First-principles data

| Compound | Symmetry | System | Theory | Remark | Result |
|---|---|---|---|---|---|
| La10Si8O3 | P6/mmm | r²SCAN geometry | GGA-PBEsol | - | ⟨vF⟩ 2.79 ×10⁵ m/s |
| clean (001)-oriented C54 TiSi2 surface | - | Cl atom (bonded to Si, and to Ti of the surface; Cl-Si 2.17 Å, Cl-surface Ti 2.64 Å) of intact adsorbed Si2Cl6, at a coverage of 0.64/nm² | r2SCAN ΔSCF on r2SCAN+rVV10 geometries | its lab check passed, but had no case like this; the thin slab distorts; the surface is metastable, as it has a lower form; partly dissociated, with a bond stretched by over 18%; at best metastable, as a reacted form is lower; a bond of the surface opens | Cl 2p3/2 BE (vs. EF, one-point calibration to experiment) 199.97 eV |
| bare Mo(110) | - | reaction Ru(EtCp)2 → C14H17Ru* + H* (by C-H scission; Ru(EtCp)2 = bis(ethylcyclopentadienyl)ruthenium) at a full inhibitor layer of aniline (bound by aniline → C6H6N* + ½ H2; 2.6 per nm²), less one molecule per cell,, 1.54 nm² cell | r2SCAN+rVV10 | - | Bader atomic charge of the Mo atom taking part in the reaction, at the transition state 0.10 e; Bader atomic charge of the C atom taking part in the reaction, at the transition state -0.38 e; Bader atomic charge of the H atom taking part in the reaction, at the transition state -0.13 e |
| gas-phase dissociative electron attachment e⁻ + ZnMeBr → ZnMe⁻ + Br | - | - | B2GP-PLYP-D3(BJ)//ωB97X-D3(BJ) | not checked against measurements | reaction threshold energy from thermochemistry at 0 K 3.32 eV |
| am-InGaZnO4 | - | O atom (neighbours Ga at 1.85 Å (which has 4 O), Zn at 2.05 Å (5 O), In at 2.17 Å (5 O), In at 2.42 Å (5 O)), quenched structure 6, no defects, broadening of 1 eV, energy axis shifted so the ZnO peak matches experiment | r2SCAN with a full core hole | not checked against measurements; a learned potential made the glass | O K-edge XAS peak cross-section (1st of 4 peaks) 0.88 Mb; oxygen K-edge photoabsorption cross section at peak 2 of 4 0.92 Mb; O K-edge XANES intensity at the top of peak 3 of 4 (as a cross section) 0.54 Mb; oxygen K-edge X-ray absorption cross section at peak 4 of 4 0.54 Mb |
| CO2* → CO* + O* on Ir(111) | - | - | rev-vdW-DF2 | - | O–C distance in the transition state, breaking bond 1.76 Å; abs(ν_imag) at the TS, rigid slab 382 cm⁻¹; q_ads(TS), net Bader charge -0.71 e; ZPE correction to the forward barrier -0.06 eV |
| Si-terminated Mo3Si(110) with one Mo atom replaced by Si at a depth of 2.4 Å | - | - | RPBE on rescaled rev-vdW-DF2 geometries | the same calculation in rev-vdW-DF2 missed its lab check on pure metals | reaction energy ΔE for host + Si(s) → Si-substituted host + Mo(s) 0.92 eV; segregation energy E_seg with respect to the same type of site at a depth of 4.1 Å (negative if this site is favoured) -0.10 eV |
| P-for-Ni substitution at the Σ5 (310)[001] STGB of fluorite NiSi2 | - | one solute per 0.92 nm² of boundary area | GGA-PBEsol | not checked against measurements | E_seg at the most stable segregation site, relative to a substitutional site in bulk NiSi2 (negative if bound) -1.58 eV |
| non-crystalline In–Ga–Zn oxide with [In]:[Ga]:[Zn] = 2:1:1 | - | O atom (bonded to 3 In; 3.68 Å from the defect) at an O vacancy holding two H (charge +2; as one H on metal and a hydroxyl; the missing O was bonded to 3 In and 1 Zn; nearest metals Zn at 1.8 Å, In at 2.1 Å, In at 2.4 Å, In at 2.4 Å and Ga at 3.8 Å) | HSE06 on r2SCAN geometries | such values missed their lab check; a learned potential made the glass | ¹⁷O QCC (C_Q) 3.60 MHz |
| manganese-doped ZrO2 in the polar Pca2_1 phase, Mn on 3.12% of cation sites with compensating V_O on 1.56% of O sites | - | fully relaxed Zr31MnO63 supercell, one special quasi-random structure | HSE | not checked against measurements | unit-cell edge length a 5.263 Å; b lattice parameter 5.056 Å; lattice parameter c 5.096 Å |
| step RuCl2(CO)3* + H* → RuCl(CO)3* + HCl* on RuAl(100) with Al termination | - | - | harmonic transition-state theory on RPBE//rev-vdW-DF2 | only an estimate, as no saddle converged | log10 of the forward rate coefficient in s⁻¹ per surface site at 200 °C, for unit coverages of the reactants -7.9; log10 of the forward rate coefficient in s⁻¹ per surface site at 300 °C, for unit coverages of the reactants -4.3; log10 of the forward rate coefficient in s⁻¹ per surface site at 400 °C, for unit coverages of the reactants -1.8; 300 °C reverse rate constant per site at unit coverages, log10(k/s⁻¹) 6.4 |
| the gas-phase dissociative electron attachment e⁻ + GeEtCl2 → GeCl2 + C2H5⁻ | - | - | PBE0-D3(BJ)//ωB97X-D3(BJ) | not checked against measurements | reaction threshold energy from thermochemistry at 0 K 1.59 eV |
| diamond (carbon) | - | interstitial Ni (Ni(i)), electrically neutral | GGA-PBEsol | from a small supercell, whose images affect the defect strongly | minimum principal value of the onsite force-constant tensor Φii of the nickel atom 10.8 eV/Å²; on-site force constant of Ni along the intermediate principal axis 52.5 eV/Å²; on-site force constant of Ni along the stiffest direction 52.5 eV/Å² |
| clean GaN(0001)-(2×2) with Ga adatoms | - | reaction H2O(g) → OH* + H* (dissociative adsorption; OH goes to the Ga rest atom and H to the Ga adatom) at an adatom and the nearest rest atom (bare Ga and bare Ga), 1.05 nm² supercell | rev-vdW-DF2//r2SCAN+rVV10 | r2SCAN+rVV10 missed its lab check on barriers | forward reaction barrier from the adsorbed state 0.59 eV; transition-state energy relative to the separated reactants -0.55 eV; reverse activation energy 0.94 eV |
| non-crystalline In–Ga–Zn oxide with [In]:[Ga]:[Zn] = 3:1:1 | - | In atom (bonded to 6 O at 2.09 to 2.31 Å), quenched structure 4, no defects | r2SCAN with semicore states | such values missed their lab check, which had only other elements; a learned potential made the glass; the sign means little, as η is near 1 | quadrupole coupling constant C_Q of ¹¹⁵In 202 MHz |
| Si0.5Ge0.5(100)-(2×1), with one H on each dimer atom | - | reaction Ru(tmm)(CO)3 → Ru(tmm)(CO)2* + CO (Ru(tmm)(CO)3 = tricarbonyl(trimethylenemethane)ruthenium), 1.22 nm² cell | r2SCAN+rVV10 | this method missed its lab check on barriers; one random arrangement of the alloy | transition-state energy relative to the adsorbed state 1.72 eV; transition-state energy relative to the separated reactants 1.29 eV |